Computed values

Compound & Theory & Remark & Thermochemical threshold energy at 0 K [eV] \\
\hline
gas-phase dissociative electron attachment e⁻ + SnMe3(OMe) → SnMe3 + OCH3⁻ & r²SCAN-D4//ωB97X-D3(BJ) & not checked against measurements & 1.87 \\